According to GLLB-SC, magnesite (MgCO3) (R-3c) (+1.5% biaxial strain in the (0001) plane) has an electron effective mass of 1.84 m0. At the WC level, WRuNi2 (#123) shows a D(E) averaged from about 0.2 eV below to about 0.2 eV above EF of 0.712 states/eV per atom and a relative energy vs. the I-4m2 polymorph of 8.35 meV atom⁻¹. According to r2SCAN, ThOsH6 (#166) ((10-10) plane strained biaxially by +3%) has a mean atomic volume of 9.0 Å³/atom. According to r2SCAN, Hf4Pt4ZnHg3 (P-1) has an enthalpy of formation of -0.73 eV/atom. According to LDA, ZnGeSe2 (#156) has an electron effective mass of 0.23 m0. At the PET-OMat-S (machine-learned potential) level, Ti3NiCu8 (#164) shows a softest optical mode frequency at q = 0 (negative if unstable) of -109.0 cm^-1. At the LDA level, YCuZn5 (#123) shows a D(E) averaged from about 0.2 eV below to about 0.2 eV above EF of 0.515 states/eV per atom. At the r2SCAN+SOC level, Rb2AuF (#63) shows an enthalpy of formation of -1.51 eV/atom.